Calculated properties

Q: What does harmonic transition-state theory on optB88-vdW//rev-vdW-DF2 give for CHNC(CH3)NC* + O* → CNC(CH3)NC* + OH* on Ru(10-15) (remark: the same calculation in rev-vdW-DF2 missed its lab check on barriers)?
A: The log10 of the forward rate constant in site⁻¹ s⁻¹ at 200 °C and unit coverages is -1.4, the log10 of the forward rate constant in site⁻¹ s⁻¹ at 300 °C and unit coverages is 1.3, the log10 of the forward rate constant in site⁻¹ s⁻¹ at 400 °C and unit coverages is 3.2 and the log10 of the reverse rate constant in s⁻¹ at 300 °C, per site at unit coverages is -0.4.

Task: estimate the harmonic transition-state theory on RPBE//rev-vdW-DF2 result for MoO(OH)Br2(a) → MoOBr2(a) + OH(a) on the molybdenum (321) surface (remark: further bonds break past the saddle).
Answer: log10(kf/s⁻¹) at 200 °C 10.3, log10(kf/s⁻¹) at 300 °C 10.8 and log10(kf/s⁻¹) at 400 °C 11.1

Q: What does harmonic transition-state theory on rev-vdW-DF2 give for the reaction ZnF* + H* → Zn* + HF* on Rh(111) (remark: this method missed its lab check on barriers; the saddle is only one stage's, and another may be higher; DFT didn't follow the whole path)?
A: The log10 of the forward rate constant in site⁻¹ s⁻¹ at 200 °C and unit coverages is 3.6, the log10 of the forward rate constant in site⁻¹ s⁻¹ at 300 °C and unit coverages is 5.2, the log10 of the forward rate constant in site⁻¹ s⁻¹ at 400 °C and unit coverages is 6.4 and the log10 of the reverse rate constant in s⁻¹ at 300 °C, per site at unit coverages is 11.5.

Q: What does harmonic transition-state theory on rev-vdW-DF2 give for HN(CH3)2* → N(CH3)2* + H* on Ir(111) (remark: this method missed its lab check on barriers)?
A: The log10(kf/s⁻¹) at 200 °C is 4.0, the log10(kf/s⁻¹) at 300 °C is 5.6, the log10(kf/s⁻¹) at 400 °C is 6.8, the log10 of the reverse rate constant in s⁻¹ at 300 °C, per site at unit coverages is 7.2 and the log10 of the reactive sticking probability at 300 °C is 0.0.